Relaxed structures from a DFT study of a Si vacancy near the interface of HfSiO4 on Si(001)

They can include metastable forms and reference structures, such as a clean host or a free molecule. Learned potentials proposed many of the starting structures, and made any amorphous part.

A periodic cell (H4Hf19O88Si122, charge -1, net moment 1 μB), relaxed in r2SCAN:
233
Lattice="10.8885 0 0 0 10.8885 0 -1.2979 0.0441 32.6726" pbc="T T T"
O 1.228 3.909 0.117
O 3.608 6.798 0.102
O 9.276 1.408 0.179
Si 0.274 5.2 0.495
Si 4.841 5.753 0.466
Si 5.64 10.223 0.474
Si 10.376 0.321 0.73
Si 8.129 2.479 0.662
Si 2.562 7.909 0.748
Si 7.449 8.627 0.669
Si 2.305 2.857 0.802
Si 6.503 1.218 1.8
Si 9.347 4.159 1.777
Si 6.468 6.846 1.839
Si 3.871 4.13 1.95
Si 3.858 9.506 1.889
Si 9.211 9.546 1.929
Si 1.067 1.379 2.1
Si 1.124 6.71 2.095
Si 7.91 5.463 3.146
Si 5.219 2.661 3.202
Si 7.876 0.006 3.325
Si 10.599 2.819 3.34
Si 5.139 8.128 3.327
Si 10.581 8.147 3.276
Si 2.496 10.852 3.296
Si 2.525 5.41 3.428
Si 3.844 1.357 4.642
Si 6.591 4.054 4.564
Si 9.221 6.787 4.629
Si 1.107 9.484 4.64
Si 9.246 1.397 4.661
Si 1.105 4.075 4.736
Si 6.52 9.511 4.671
Si 3.841 6.804 4.752
Si 10.644 0.008 5.979
Si 2.466 2.679 6.039
Si 7.906 2.736 6.035
Si 5.232 5.399 5.999
Si 10.606 5.453 6.035
Si 7.889 8.15 6.017
Si 5.188 10.888 6.043
Si 2.444 8.15 6.076
Si 9.28 9.531 7.341
Si 1.103 1.328 7.412
Si 6.566 1.362 7.414
Si 3.839 4.061 7.364
Si 9.284 4.068 7.42
Si 1.08 6.774 7.433
Si 6.555 6.773 7.39
Si 3.804 9.543 7.414
Si 5.17 2.718 8.748
Si 5.177 8.15 8.734
Si -0.268 8.192 8.736
Si -0.24 2.691 8.802
Si 2.451 5.358 8.771
Si 7.917 5.429 8.765
Si 2.45 10.885 8.811
Si 7.983 10.894 8.762
Si 6.541 4.061 10.108
Si 3.799 6.773 10.078
Si 9.28 6.818 10.089
Si 6.586 9.518 10.063
Si 9.369 1.304 10.227
Si 3.808 1.403 10.152
Si 1.159 3.953 10.234
Si 1.052 9.532 10.159
Si 5.167 5.447 11.442
Si -0.229 5.455 11.417
Si 2.44 8.137 11.436
Si 5.225 10.902 11.389
Si 7.888 2.677 11.462
Si 7.907 8.165 11.458
Si -0.084 0.03 11.726
Si 2.461 2.547 11.771
Si 9.232 4.134 12.702
Si 3.733 9.66 12.678
Si 1.074 6.809 12.85
Si 6.452 6.875 12.787
Si 9.249 9.54 12.814
Si 6.495 1.353 12.87
Si 3.856 4.112 12.857
Si 2.131 0.397 13.443
Si -0.165 2.713 13.806
Si 7.828 5.444 14.077
Si 5.08 8.337 14.141
Si 2.478 5.479 14.204
Si -0.306 8.195 14.198
Si 7.867 10.863 14.21
Si 5.159 2.748 14.271
Si 9.359 1.476 15.231
Si 1.201 9.766 15.163
Si 3.519 1.365 15.305
Si 1.029 4.024 15.348
Si 3.814 6.913 15.543
Si 9.084 6.856 15.457
Si 6.591 4.095 15.594
Si 6.485 9.549 15.67
Si -0.094 0.223 16.549
Si -0.506 5.29 16.546
Si 5.594 5.916 16.706
Si 2.677 8.64 16.701
Si 4.806 10.854 16.721
Si 2.009 2.466 16.824
Si 8.373 2.979 16.754
Si 7.287 7.591 16.87
O 9.378 4.195 17.251
O 0.897 1.306 17.385
O 3.801 9.696 17.488
H 10.067 10.291 17.549
O 0.351 6.135 17.642
O 5.242 0.917 18.005
O 8.213 2.032 18.049
H 5.233 5.585 18.105
O 1.945 8.34 18.155
O 2.391 3.012 18.311
O 7.582 7.583 18.493
Hf 0.554 7.201 19.223
Si 4.74 1.045 19.533
O 3.111 0.675 19.588
O 9.887 8.592 19.732
O -0.334 0.478 19.801
Hf 3.149 9.451 19.772
Hf 8.825 1.754 19.908
Hf 1.488 2.125 19.884
O 9.78 5.922 19.961
O 4.111 7.766 19.96
O -0.145 3.291 20.098
O 5.058 2.476 20.194
O 4.306 5.077 20.211
O 1.923 6.298 20.236
O 7.5 0.416 20.257
Hf 8.221 7.326 20.329
O 1.252 9.24 20.312
O 8.296 3.667 20.406
O 5.187 10.576 20.383
Si -0.248 9.868 20.465
Si 3.492 6.417 20.647
Si 9.687 4.422 20.669
O 2.663 3.191 21.032
Si 4.201 3.648 20.965
O 7.572 9.022 21.239
Si 6.592 10.4 21.378
O 7.018 6.258 21.632
O 1.353 0.982 21.851
O 3.155 9.794 21.998
O -0.652 9.929 22.029
O 9.306 1.692 22.083
O 9.93 4.767 22.247
O 3.6 6.652 22.225
O 9.262 7.395 22.333
O 4.859 3.916 22.464
O 6.877 0.598 22.604
O 5.704 9.281 22.558
Si 2.637 0.32 22.66
O 3.804 1.379 22.898
Si 7.984 1.69 23.088
Si 9.63 6.059 23.19
Hf 7.308 8.041 23.156
Hf -0.209 0.422 23.267
O 7.28 3.124 23.34
Hf 6.518 5.077 23.288
Hf 4.09 8.242 23.276
O 5.698 6.997 23.858
O 8.222 5.906 24.025
O 2.053 8 23.988
O 1.828 10.905 24.053
Hf 4.577 2.695 24.16
O 0.017 6.193 24.156
O 8.864 1.008 24.323
O 7.813 9.153 24.645
Si 1.316 6.83 24.856
O -0.256 10.045 24.922
O 5.671 1.318 25.001
O 5.614 4.41 25.155
O 2.412 5.675 25.205
O 3.94 9.216 25.158
O 3.022 3.135 25.306
Hf 1.719 9.452 25.681
Hf 8.845 10.336 25.77
Si 2.527 4.398 26.197
O 0.937 7.701 26.17
Si 5.897 1.105 26.565
Si 4.502 9.271 26.685
O 7.432 0.686 26.913
O 1.073 4.266 26.935
O -1.063 1.179 26.95
O 5.632 8.165 27.055
O 5.046 10.735 27.061
Hf 5.707 4.428 27.189
O 1.207 10.653 27.176
O 5.609 2.5 27.295
O 3.588 4.619 27.437
O 8.985 9.189 27.39
O 3.149 9.103 27.537
O 7.626 4.703 27.733
Si 0.207 0.773 27.813
O 1.129 2.006 28.407
O 5.195 6.134 28.645
Si 5.8 7.646 28.609
Hf 8.407 1.083 28.671
Hf 0.604 4.088 28.783
O 9.572 3.196 28.886
Si 8.484 8.883 28.889
Si 8.646 4.586 28.985
O 7.39 7.672 28.965
O 3.535 0.832 29.081
O -0.924 5.599 29.065
O -0.583 0.278 29.176
O 7.845 10.253 29.464
Si 2.306 1.685 29.592
O 5.248 3.792 29.575
O 4.919 8.558 29.591
Hf 3.691 5.034 29.717
O 1.621 5.708 29.651
Hf 3.358 9.764 29.685
O 7.177 2.062 29.781
O -1.084 8.489 29.818
O 2.41 3.301 29.898
O 1.621 8.771 29.939
O 7.726 4.539 30.33
Si 6.556 3.382 30.445
Hf 0.176 6.998 30.421
O 1.567 0.667 30.625
Hf 0.195 10.088 30.752
O 3.979 5.374 31.608
O 3.857 10.238 31.59
O -0.923 6.059 31.747
O 6.147 3.164 31.984
H 6.578 8.262 31.973
O 0.417 8.402 32.072
O -1.029 10.768 32.074
H 1.71 2.2 32.38

A periodic cell (H4Hf19O88Si122), relaxed in r2SCAN:
233
Lattice="10.8885 0 0 0 10.8885 0 -1.2979 0.0441 32.6726" pbc="T T T"
O 1.201 3.916 0.09
O 3.584 6.794 0.092
O 9.243 1.405 0.16
Si 0.249 5.204 0.483
Si 4.819 5.753 0.464
Si 5.624 10.224 0.476
Si 10.349 0.325 0.709
Si 8.103 2.478 0.654
Si 2.546 7.908 0.747
Si 7.426 8.624 0.653
Si 2.274 2.861 0.776
Si 6.481 1.216 1.794
Si 9.324 4.155 1.763
Si 6.445 6.848 1.827
Si 3.841 4.127 1.93
Si 3.839 9.505 1.884
Si 9.189 9.544 1.904
Si 1.036 1.387 2.074
Si 1.102 6.707 2.086
Si 7.881 5.46 3.121
Si 5.186 2.66 3.18
Si 10.573 2.814 3.328
Si 5.119 8.124 3.317
Si 10.552 8.147 3.251
Si 2.46 10.859 3.262
Si 7.855 10.885 3.308
Si 2.501 5.405 3.413
Si 6.557 4.057 4.534
Si 3.803 1.359 4.608
Si 9.22 1.386 4.645
Si 9.187 6.79 4.597
Si 1.074 9.496 4.604
Si 1.078 4.076 4.718
Si 3.816 6.798 4.736
Si 6.499 9.505 4.656
Si 2.441 2.681 6.018
Si 7.868 2.734 5.992
Si 5.21 5.395 5.984
Si 10.57 5.461 5.996
Si 7.86 8.136 6.003
Si 2.413 8.168 6.024
Si 5.141 10.886 5.995
Si 10.609 10.878 5.969
Si 6.507 1.362 7.349
Si 3.818 4.058 7.349
Si 9.247 9.501 7.34
Si 1.076 1.326 7.376
Si 9.236 4.078 7.366
Si 1.044 6.807 7.365
Si 6.529 6.764 7.387
Si 3.78 9.534 7.376
Si -0.292 2.704 8.721
Si 5.16 2.711 8.732
Si 2.429 5.431 8.68
Si -0.302 8.144 8.746
Si 5.145 8.15 8.716
Si 7.879 10.872 8.681
Si 7.888 5.411 8.759
Si 2.433 10.879 8.764
Si 9.213 1.339 10.068
Si 3.818 1.363 10.114
Si 1.093 4.074 10.066
Si 6.519 4.05 10.122
Si 3.764 6.788 10.066
Si 9.245 6.758 10.13
Si 1.051 9.513 10.103
Si 6.529 9.516 10.063
Si 5.138 5.446 11.43
Si 2.414 8.142 11.445
Si 7.882 8.159 11.438
Si -0.337 10.87 11.437
Si 7.844 2.639 11.487
Si 2.46 2.752 11.451
Si -0.272 5.365 11.487
Si 5.216 10.902 11.454
Si 1.059 1.369 12.723
Si 3.836 9.518 12.736
Si 9.257 3.932 12.839
Si 1.058 6.783 12.829
Si 6.485 6.816 12.782
Si 9.164 9.552 12.829
Si 3.832 4.105 12.853
Si 6.59 1.252 12.957
Si 7.881 5.403 14.044
Si 2.438 10.89 14.006
Si -0.342 8.175 14.129
Si 5.153 2.672 14.223
Si 2.478 5.505 14.201
Si 5.182 8.249 14.175
Si -0.269 2.558 14.269
Si 8.06 0.03 14.419
Si 1.071 4.113 15.416
Si 9.056 6.871 15.434
Si 0.934 9.716 15.374
Si 3.635 1.385 15.498
Si 6.502 4.157 15.493
Si 3.768 6.965 15.549
Si 6.529 9.539 15.684
Si -0.437 0.744 15.965
Si -0.478 5.4 16.561
Si 5.548 5.952 16.73
Si 1.965 2.488 16.828
Si 2.588 8.674 16.815
Si 4.872 10.818 16.821
Si 7.279 7.591 16.898
H 9.423 0.417 16.975
O 0.722 1.418 17.02
Si 8.121 3.335 17.029
O 9.355 4.321 17.3
O 3.766 9.716 17.531
O 0.334 6.257 17.67
O 8.143 2.131 18.031
O 5.324 0.852 18.116
H 5.223 5.503 18.107
O 2.022 8.284 18.306
O 2.306 2.869 18.37
O 7.608 7.525 18.514
Hf 0.576 7.186 19.337
Si 4.768 1.019 19.618
O 3.139 0.656 19.677
O -0.295 0.453 19.789
O 9.902 8.587 19.753
Hf 8.872 1.716 19.93
Hf 3.17 9.429 19.874
Hf 1.528 2.127 20.046
O 9.809 5.898 20.009
O 4.153 7.757 20.064
O 5.085 2.465 20.245
O -0.118 3.276 20.162
O 7.542 0.398 20.275
O 4.361 5.066 20.26
O 1.965 6.254 20.306
O 8.322 3.638 20.378
Hf 8.234 7.306 20.367
O 1.261 9.204 20.404
Si -0.235 9.855 20.497
O 5.218 10.559 20.467
Si 9.697 4.4 20.715
Si 3.531 6.393 20.723
Si 4.259 3.647 21.03
O 2.711 3.221 21.124
O 7.6 9.006 21.269
Si 6.627 10.381 21.43
O 7.051 6.234 21.666
O 1.384 0.957 21.909
O 9.328 1.681 22.059
O 3.182 9.776 22.062
O -0.66 9.941 22.051
O 9.907 4.735 22.294
O 3.634 6.602 22.303
O 9.3 7.38 22.35
O 4.913 3.9 22.523
O 6.917 0.606 22.624
O 5.746 9.268 22.611
Si 2.673 0.301 22.731
O 3.827 1.374 22.935
Si 8.03 1.696 23.097
Si 9.654 6.05 23.223
Hf 7.349 8.028 23.203
Hf -0.181 0.395 23.321
Hf 4.134 8.216 23.327
O 7.365 3.142 23.357
Hf 6.556 5.062 23.352
O 5.741 6.988 23.908
O 2.088 7.994 24.026
O 8.252 5.934 24.073
O 1.852 10.897 24.113
Hf 4.569 2.697 24.221
O 0.058 6.176 24.16
O 8.917 1.017 24.326
O 7.834 9.175 24.663
Si 1.345 6.817 24.879
O 5.685 1.318 25.019
O -0.24 10.024 24.951
O 5.628 4.392 25.184
O 2.439 5.662 25.224
O 3.975 9.216 25.174
O 3.006 3.116 25.351
Hf 1.751 9.427 25.736
Hf 8.864 10.344 25.805
Si 2.522 4.393 26.229
O 0.953 7.677 26.195
Si 5.91 1.103 26.585
Si 4.531 9.266 26.703
O 7.451 0.702 26.924
O -1.049 1.179 26.959
O 1.064 4.279 26.954
O 5.65 8.155 27.073
O 5.072 10.727 27.084
Hf 5.708 4.423 27.236
O 1.201 10.626 27.218
O 5.603 2.495 27.31
O 8.982 9.182 27.404
O 3.585 4.616 27.464
O 3.159 9.101 27.53
Si 0.213 0.773 27.832
O 7.626 4.701 27.758
O 1.14 2.009 28.409
Si 5.804 7.647 28.633
Hf 8.411 1.096 28.693
O 5.192 6.14 28.667
Hf 0.601 4.088 28.803
O 9.57 3.194 28.909
Si 8.482 8.887 28.906
Si 8.647 4.586 29.01
O 7.392 7.674 28.995
O 3.546 0.837 29.078
O -0.924 5.598 29.081
O -0.584 0.294 29.194
O 7.845 10.261 29.471
Si 2.317 1.688 29.593
O 5.252 3.802 29.564
O 4.915 8.569 29.596
Hf 3.681 5.04 29.727
O 1.618 5.708 29.664
Hf 3.353 9.773 29.695
O 7.168 2.066 29.793
O -1.08 8.499 29.825
O 2.412 3.3 29.911
O 1.621 8.767 29.946
O 7.723 4.538 30.353
Hf 0.174 7.004 30.428
Si 6.546 3.387 30.452
O 1.581 0.658 30.619
Hf 0.197 10.09 30.757
O 3.976 5.372 31.615
O 3.847 10.243 31.593
O -0.948 6.078 31.747
O 6.114 3.168 31.984
H 6.547 8.26 31.955
O 0.402 8.412 32.078
O -1.042 10.778 32.061
H 1.678 2.199 32.357

A periodic cell (H4Hf19O88Si122, charge +1, net moment 1 μB), relaxed in r2SCAN:
233
Lattice="10.8885 0 0 0 10.8885 0 -1.2979 0.0441 32.6726" pbc="T T T"
O 1.169 3.923 0.106
O 3.567 6.807 0.105
O 9.223 1.414 0.169
Si 0.227 5.221 0.48
Si 4.801 5.763 0.461
Si 5.599 10.234 0.476
Si 10.333 0.334 0.709
Si 8.082 2.49 0.65
Si 2.524 7.922 0.744
Si 7.402 8.634 0.661
Si 2.243 2.87 0.787
Si 6.456 1.231 1.79
Si 9.299 4.167 1.768
Si 6.419 6.86 1.835
Si 3.816 4.139 1.93
Si 3.815 9.518 1.89
Si 9.166 9.559 1.907
Si 1.004 1.399 2.091
Si 1.079 6.723 2.086
Si 7.854 5.47 3.127
Si 5.16 2.672 3.18
Si 7.827 0.013 3.306
Si 10.538 2.827 3.342
Si 5.091 8.136 3.324
Si 10.528 8.159 3.253
Si 2.433 10.868 3.27
Si 2.475 5.418 3.413
Si 6.526 4.067 4.54
Si 3.775 1.372 4.61
Si 9.162 6.801 4.599
Si 1.047 9.504 4.612
Si 9.179 1.397 4.662
Si 1.051 4.092 4.722
Si 3.787 6.809 4.744
Si 6.474 9.523 4.656
Si 5.113 0.012 5.997
Si 2.412 2.694 6.021
Si 7.823 2.748 6.013
Si 5.179 5.404 5.993
Si 10.545 5.478 6.003
Si 2.383 8.176 6.039
Si 7.835 8.15 6
Si 10.576 10.884 5.975
Si 1.039 1.339 7.373
Si 6.452 1.376 7.374
Si 3.781 4.072 7.36
Si 9.209 4.094 7.368
Si 1.016 6.816 7.387
Si 6.503 6.783 7.38
Si 3.757 9.549 7.378
Si 9.219 9.503 7.351
Si -0.319 2.721 8.725
Si 2.4 5.437 8.707
Si 5.12 8.159 8.718
Si 7.846 10.88 8.678
Si 5.091 2.721 8.774
Si 7.865 5.436 8.757
Si -0.332 8.149 8.778
Si 2.395 10.893 8.758
Si 9.181 1.35 10.055
Si 1.06 4.072 10.094
Si 6.48 4.093 10.104
Si 3.743 6.804 10.073
Si 1.047 9.527 10.113
Si 6.505 9.525 10.057
Si 3.707 1.379 10.158
Si 9.219 6.75 10.165
Si -0.351 0.015 11.434
Si 5.111 5.46 11.445
Si 5.142 10.895 11.415
Si 7.809 2.666 11.453
Si -0.287 5.337 11.544
Si 2.393 8.148 11.468
Si 7.849 8.165 11.454
Si 2.334 2.755 11.573
Si 3.808 9.537 12.746
Si 6.463 6.83 12.793
Si 9.2 9.549 12.796
Si 6.455 1.333 12.851
Si 0.867 1.39 12.908
Si 9.19 3.911 12.878
Si 3.805 4.119 12.865
Si 1.055 6.778 12.857
Si 2.424 0.043 14.051
Si 7.846 5.402 14.097
Si 7.979 0.122 14.187
Si 2.497 5.51 14.232
Si -0.329 8.186 14.151
Si 5.207 8.296 14.202
Si 5.155 2.744 14.251
Si 9.713 1.902 14.626
Si 1.082 4.074 15.388
Si 9.088 6.868 15.431
Si 1.121 9.568 15.406
Si 3.675 1.395 15.511
Si 6.618 4.069 15.584
Si 3.883 6.908 15.583
Si 6.613 9.603 15.694
Si -0.172 0.419 16.289
Si -0.445 5.383 16.552
Si 8.549 3.017 16.666
Si 5.662 5.897 16.757
Si 4.931 10.836 16.829
Si 2.017 2.472 16.855
Si 7.344 7.608 16.894
Si 2.745 8.577 16.858
H 9.605 10.782 17.116
O 0.837 1.343 17.207
O 9.424 4.281 17.23
O 3.881 9.679 17.502
O 0.404 6.24 17.63
O 8.477 1.964 17.866
O 5.375 0.877 18.109
H 5.301 5.568 18.156
O 2.1 8.264 18.32
O 2.353 2.958 18.355
O 7.644 7.577 18.499
Hf 0.612 7.175 19.322
O 3.163 0.665 19.62
Si 4.793 1.03 19.608
O 9.941 8.575 19.735
O -0.27 0.434 19.772
Hf 8.889 1.703 19.855
Hf 3.214 9.441 19.945
Hf 1.549 2.132 20.027
O 9.83 5.892 19.958
O -0.088 3.275 20.124
O 4.184 7.759 20.083
O 7.532 0.407 20.224
O 5.105 2.471 20.241
O 8.343 3.616 20.296
O 4.378 5.071 20.258
O 1.986 6.258 20.313
Hf 8.261 7.306 20.363
O 1.29 9.194 20.393
Si -0.207 9.845 20.491
O 5.221 10.562 20.456
Si 9.707 4.388 20.659
Si 3.554 6.394 20.737
Si 4.278 3.651 21.027
O 2.729 3.22 21.106
O 7.628 9.018 21.249
Si 6.651 10.388 21.406
O 7.069 6.238 21.644
O 1.407 0.964 21.88
O 9.354 1.672 22.021
O -0.633 9.931 22.042
O 3.201 9.794 22.068
O 9.9 4.729 22.241
O 3.654 6.603 22.315
O 9.324 7.377 22.312
O 4.926 3.907 22.52
O 6.937 0.617 22.592
O 5.766 9.268 22.589
Si 2.684 0.324 22.731
O 3.839 1.394 22.924
Si 8.056 1.707 23.056
Si 9.677 6.042 23.182
Hf 7.376 8.035 23.189
Hf -0.173 0.407 23.299
O 7.401 3.159 23.314
Hf 6.582 5.06 23.343
Hf 4.168 8.216 23.341
O 5.772 6.998 23.904
O 8.281 5.943 24.044
O 2.108 8.008 24.01
O 1.856 0.033 24.104
O 0.092 6.167 24.104
Hf 4.565 2.718 24.224
O 8.929 1.032 24.298
O 7.853 9.19 24.64
Si 1.357 6.827 24.85
O -0.234 10.044 24.938
O 5.686 1.335 25.006
O 5.645 4.4 25.17
O 2.45 5.679 25.219
O 3.981 9.232 25.171
O 3.003 3.132 25.352
Hf 1.744 9.439 25.723
Hf 8.87 10.366 25.791
Si 2.52 4.412 26.227
O 0.939 7.688 26.16
Si 5.909 1.12 26.574
Si 4.528 9.285 26.702
O 7.449 0.718 26.91
O -1.05 1.195 26.949
O 1.061 4.301 26.95
O 5.647 8.174 27.074
O 5.066 10.749 27.078
Hf 5.707 4.44 27.23
O 1.194 10.631 27.213
O 5.601 2.513 27.3
O 8.975 9.202 27.391
O 3.584 4.633 27.462
O 3.155 9.114 27.527
Si 0.21 0.786 27.823
O 7.621 4.718 27.759
O 1.138 2.022 28.399
Si 5.8 7.663 28.632
Hf 8.406 1.114 28.681
O 5.188 6.155 28.667
Hf 0.597 4.102 28.796
O 9.566 3.21 28.904
Si 8.475 8.906 28.893
Si 8.641 4.601 29.011
O 7.388 7.692 28.992
O 3.538 0.845 29.083
O -0.93 5.614 29.083
O -0.59 0.312 29.187
O 7.841 10.28 29.461
Si 2.309 1.701 29.59
O 5.245 3.816 29.562
O 4.909 8.584 29.598
Hf 3.676 5.054 29.721
O 1.612 5.724 29.663
Hf 3.342 9.78 29.686
O 7.165 2.079 29.789
O -1.087 8.517 29.816
O 2.405 3.315 29.908
O 1.606 8.781 29.944
Si 6.541 3.399 30.446
O 7.719 4.55 30.354
Hf 0.162 7.018 30.417
O 1.567 0.679 30.62
Hf 0.185 10.109 30.749
O 3.962 5.385 31.617
O 3.823 10.248 31.597
O -0.959 6.095 31.75
O 6.104 3.181 31.98
H 6.525 8.265 31.966
O 0.389 8.428 32.076
O -1.048 10.792 32.07
H 1.641 2.196 32.373

A periodic cell (H4Hf19O88Si122, charge +2), relaxed in r2SCAN:
233
Lattice="10.8885 0 0 0 10.8885 0 -1.2979 0.0441 32.6726" pbc="T T T"
O 1.206 3.927 0.098
O 3.598 6.808 0.11
O 9.243 1.415 0.17
Si 0.254 5.216 0.476
Si 4.829 5.762 0.462
Si 5.628 10.233 0.476
Si 10.353 0.337 0.709
Si 8.103 2.491 0.652
Si 2.55 7.918 0.744
Si 7.435 8.637 0.651
Si 2.282 2.87 0.771
Si 6.484 1.229 1.795
Si 9.33 4.168 1.759
Si 6.455 6.861 1.822
Si 3.846 4.138 1.929
Si 3.843 9.517 1.884
Si 9.193 9.559 1.907
Si 1.041 1.401 2.071
Si 1.105 6.718 2.086
Si 7.889 5.474 3.112
Si 5.191 2.673 3.175
Si 10.558 8.16 3.245
Si 7.858 0.012 3.307
Si 10.579 2.83 3.319
Si 5.123 8.135 3.307
Si 2.465 10.873 3.255
Si 2.506 5.417 3.408
Si 6.562 4.074 4.523
Si 3.806 1.372 4.599
Si 9.229 1.405 4.639
Si 9.191 6.802 4.588
Si 1.082 9.509 4.594
Si 6.502 9.517 4.645
Si 1.08 4.088 4.712
Si 3.822 6.813 4.729
Si 5.143 0.009 5.979
Si 2.444 2.694 6.006
Si 7.873 2.757 5.98
Si 5.214 5.408 5.972
Si 10.574 5.478 5.984
Si 7.862 8.148 5.987
Si 2.419 8.181 6.013
Si 10.615 10.889 5.954
Si 6.516 1.373 7.322
Si 3.82 4.072 7.331
Si 9.255 9.509 7.317
Si 1.075 1.341 7.361
Si 9.24 4.102 7.358
Si 1.052 6.818 7.351
Si 6.531 6.782 7.372
Si 3.788 9.548 7.363
Si 7.889 10.883 8.648
Si -0.287 2.727 8.705
Si 5.17 2.722 8.699
Si 2.435 5.444 8.664
Si -0.3 8.153 8.724
Si 5.144 8.157 8.704
Si 2.431 10.885 8.741
Si 7.882 5.437 8.75
Si 9.208 1.353 10.035
Si 6.549 9.529 10.034
Si 3.817 1.387 10.068
Si 1.098 4.093 10.051
Si 6.507 4.071 10.098
Si 3.766 6.797 10.057
Si 9.259 6.773 10.123
Si 1.056 9.513 10.078
Si -0.31 0.021 11.386
Si 7.849 2.667 11.443
Si 2.486 2.778 11.416
Si 5.133 5.453 11.426
Si 2.402 8.138 11.433
Si 7.858 8.156 11.431
Si 5.182 10.876 11.387
Si -0.271 5.372 11.48
Si 1.114 1.373 12.667
Si 3.846 9.502 12.712
Si 9.253 3.933 12.823
Si 1.048 6.789 12.831
Si 6.495 6.793 12.793
Si 9.25 9.548 12.792
Si 6.47 1.361 12.875
Si 3.817 4.13 12.857
Si 2.473 10.889 13.968
Si 7.888 5.384 14.069
Si 7.637 10.629 14.082
Si -0.243 2.524 14.182
Si 2.439 5.494 14.212
Si -0.332 8.174 14.169
Si 5.145 8.199 14.156
Si 5.102 2.714 14.275
Si 1.014 4.092 15.426
Si 9.05 6.872 15.447
Si 1.022 9.696 15.358
Si 3.585 1.389 15.516
Si 6.513 4.15 15.544
Si 3.74 6.938 15.584
Si 6.452 9.488 15.754
Si -0.293 0.733 15.886
H 9.256 0.338 16.401
Si -0.492 5.412 16.6
Si 5.528 5.938 16.758
Si 4.834 10.849 16.846
Si 1.909 2.494 16.87
Si 7.283 7.549 16.931
Si 2.605 8.663 16.861
O 0.608 1.461 17.066
Si 8.125 3.331 17.112
O 9.323 4.361 17.345
O 3.783 9.707 17.513
O 0.367 6.263 17.663
O 8.266 2.034 17.971
O 5.324 0.858 18.129
H 5.205 5.496 18.135
O 1.997 8.315 18.327
O 2.276 2.845 18.393
O 7.612 7.517 18.524
Hf 0.581 7.174 19.368
Si 4.768 1.01 19.643
O 3.14 0.643 19.681
O -0.283 0.417 19.805
O 9.905 8.572 19.766
Hf 8.889 1.673 19.962
O 9.819 5.882 20
O 4.159 7.75 20.035
Hf 3.172 9.43 19.993
Hf 1.535 2.119 20.121
O -0.104 3.262 20.186
O 7.527 0.383 20.275
O 5.091 2.458 20.256
O 8.332 3.618 20.31
O 4.384 5.058 20.263
O 1.988 6.239 20.295
Hf 8.236 7.288 20.406
O 1.255 9.152 20.466
Si -0.235 9.826 20.535
O 5.212 10.546 20.485
Si 9.693 4.383 20.706
Si 3.554 6.388 20.72
O 2.73 3.229 21.147
Si 4.282 3.648 21.054
O 7.605 8.996 21.284
Si 6.626 10.364 21.454
O 7.057 6.219 21.672
O 1.395 0.943 21.935
O 9.322 1.671 22.055
O 3.188 9.777 22.1
O -0.67 9.934 22.08
O 9.872 4.716 22.287
O 3.653 6.616 22.293
O 9.312 7.365 22.341
O 4.93 3.898 22.543
O 6.92 0.599 22.632
O 5.748 9.254 22.622
Si 2.682 0.304 22.78
O 3.836 1.377 22.947
Si 8.034 1.686 23.109
Si 9.663 6.037 23.223
Hf 7.364 8.019 23.231
Hf -0.177 0.377 23.364
O 7.386 3.139 23.361
Hf 6.571 5.044 23.389
Hf 4.156 8.194 23.375
O 5.755 6.978 23.934
O 2.106 7.986 24.04
O 8.265 5.947 24.082
O 0.082 6.159 24.135
O 1.854 10.899 24.151
O 8.928 1.013 24.333
Hf 4.568 2.699 24.253
O 7.834 9.186 24.668
Si 1.356 6.803 24.88
O 5.686 1.313 25.03
O -0.241 10.01 24.971
O 5.636 4.385 25.192
O 2.452 5.65 25.222
O 3.983 9.218 25.195
O 3.004 3.105 25.373
Hf 1.757 9.408 25.772
Hf 8.864 10.34 25.835
Si 2.522 4.391 26.242
O 0.951 7.655 26.198
Si 5.911 1.103 26.599
Si 4.539 9.268 26.724
O 7.453 0.703 26.934
O -1.048 1.172 26.962
O 1.06 4.288 26.959
O 5.658 8.158 27.092
O 5.073 10.73 27.104
O 1.187 10.602 27.248
O 5.605 2.498 27.317
Hf 5.71 4.427 27.262
O 8.972 9.169 27.415
O 3.584 4.619 27.476
O 3.16 9.096 27.541
Si 0.211 0.773 27.842
O 7.626 4.71 27.771
O 1.145 2.01 28.405
Hf 8.408 1.107 28.706
O 5.188 6.144 28.68
Si 5.804 7.65 28.653
Hf 0.601 4.089 28.807
O 9.57 3.201 28.915
Si 8.474 8.89 28.923
Si 8.649 4.595 29.022
O 7.388 7.677 29.025
O 3.55 0.837 29.081
O -0.921 5.606 29.091
O -0.59 0.311 29.209
O 7.844 10.27 29.479
Si 2.321 1.69 29.591
O 5.255 3.81 29.564
O 4.909 8.574 29.611
Hf 3.676 5.044 29.729
O 1.62 5.712 29.67
Hf 3.349 9.778 29.7
O 7.167 2.071 29.811
O -1.081 8.51 29.834
O 2.412 3.303 29.914
O 1.617 8.766 29.952
O 7.726 4.545 30.366
Hf 0.176 7.012 30.417
Si 6.547 3.398 30.458
O 1.586 0.658 30.618
Hf 0.197 10.096 30.756
O 3.981 5.375 31.622
O 3.846 10.255 31.602
O -0.946 6.094 31.752
O 6.108 3.184 31.992
H 6.566 8.277 31.957
O 0.405 8.419 32.085
O -1.035 10.785 32.072
H 1.687 2.205 32.356
